First-principles data

1. VFeCl6, two-dimensional crystal: RPBE computed band gap 0.00 eV
2. TiCrCl6, two-dimensional crystal: GGA-PBE computed band gap 0.17 eV
3. Co2GeSi (space group P21): PW91 computed band gap 0.00 eV
4. Zn2Pb (space group #227): GGA-PBE computed band gap 0.00 eV
5. ZrGe2SiO8 (space group #71): AM05 computed band gap 2.65 eV
6. MgSnS2, sheet: HSE computed band gap 2.23 eV
7. ScInAl2O6 (space group R3): GGA-PBE computed band gap 3.55 eV
8. Al2NP (space group #156): HSEsol computed band gap 0.24 eV
9. NaGa4 (space group #139): r²SCAN computed band gap 0.00 eV
10. CdC6 (space group #191): HSE (remark: doubtful: the k-mesh, or the interpolation on it, may be too coarse) computed band gap 0.26 eV
11. HgBe3S2Te2 (space group P3m1): GGA-PBE computed band gap 0.70 eV
12. GeSi5N8 (space group #6), -1.2% uniaxial strain along [001]: GGA-PBEsol computed band gap 3.99 eV
13. AlB3As4 (space group #25): PBE+D3(BJ) computed band gap 0.00 eV
14. Y2InGaO6 (space group #187), +2% biaxial strain in the (0001) plane: mBJ computed band gap 4.19 eV
15. Sn2LaTaO6 (space group #12): GGA-PBE computed band gap 1.55 eV
16. γ-Ge3N4 (space group Fd-3m): GGA-PBEsol (remark: doubtful) computed band gap 2.12 eV